First-principles data

We ran TASK on C_O near the a-Al2O3/a-InGaZn4O7 interface (in the amorphous Al2O3, 0.3 Å away from interface 1) (remark: one site in one model; includes a wider rearrangement of the stack; its depth differs with its charge; the same calculation in HSE06 missed its lab check) and found that its transition level above valence band of amorphous InGaZn4O7 (+6/+4) is 0.96 eV. When N substituting for O, with H added, near the a-HfO2/a-InGaZn4O7 interface (in the amorphous InGaZn4O7, 2.7 Å away from interface 1) is calculated with HSE06 hybrid DFT (remark: one site in one model; a metastable level; the glass itself may hold the carrier; the passivant doesn't stay bonded at the defect; includes a wider rearrangement of the stack; an unsure charge correction; its depth differs with its charge; this method missed its lab check), the transition level above valence band of amorphous InGaZn4O7 (+5/+4) is 2.18 eV.